## YTiSn (P4/nmm)
r2SCAN results
average interband ε₂ between 800 and 2500 nm: 19

## Zn4Pt2Ba (P42/mnm)
r2SCAN results
average interband ε₂ between 800 and 2500 nm: 25